r²SCAN+rVV10 predicts that the reaction O-Si(OEt)3* + H2O → O-Si(OH)(OEt)2* + EtOH (co-reactant's ligand exchange; following O-H* + Si(OEt)4 → O-Si(OEt)3* + EtOH; the grafted Si is bonded to one O of the surface) on a-SiO2 with 4.1 OH/nm² (cell cross-section 1.45 nm² parallel to the surface) (remark: one patch of a glass that a learned potential made) has a Bader charge of the reacting Si atom at the transition state of 3.33 e.